* OH-terminated amorphous SiO2 (4.1 OH nm⁻²), band of the symmetric Si-Cl stretch of Cl bonded to Si (the higher in wavenumber of 2 such; one mode per cell) at the reacting site after the step O-H* + Si2Cl6 → O-Si(SiCl3)Cl2* + HCl (SiCl3 = trichlorosilyl), 1.5 nm² surface cell: r²SCAN+rVV10 (remark: such values missed their lab check in r2SCAN+rVV10; one small patch, and a learned potential made the glass; the product may have lower forms; less sure, as it couples to atoms that were held) wave number (harmonic) 478 cm-1, harmonic wavenumber after deuteration (H → D) 477 cm-1